First-principles data

At the ωB97M-V/SMD//B3LYP-D4 with no outer waters level, [Ga(CH3O3S)(H2O)5]²⁺ dissolved in water (octahedral, singlet, ligand bound by 1 sulfuryl O; ligand, in any protonation state: methanesulfonate) shows a Wiberg bond order from Ga to the ligand's sulfuryl O of 0.48, a lowest Ga–OH2 Wiberg bond index of 0.39 and a greatest Ga–O_w Wiberg index among the water ligands of 0.41.